According to GGA-PBE, SnZnSSe [P4/mmm, No. 123] has a density of states within about 0.2 eV of the Fermi energy of 0.228 states/eV per atom and an avg. Fermi velocity v_F of 8.227 10⁵ m/s.
According to r²SCAN, InAgTe2 [P-421m, No. 113] ((100) plane strained biaxially by +4.5%) (remark: doubtful) has a density of states within about 0.2 eV of the Fermi energy of 0.199 states/eV per atom.
According to optB88-vdW, W3MoN4 [Pmm2, No. 25] ((100) plane strained biaxially by +1.6%) has a density of states within about 0.2 eV of the Fermi energy of 0.526 states/eV per atom.
According to GGA-PBE, PdAu [R-3m, No. 166] ((0001) in-plane biaxial strain of +2.4%, no out-of-plane cell relaxation) has a density of states within about 0.2 eV of the Fermi energy of 0.680 states/eV per atom, an avg. Fermi velocity v_F of 4.756 10⁵ m/s, a strain energy per atom of 18.01 meV/atom and a mean in-plane normal stress in the tension-positive convention of 6.804 GPa.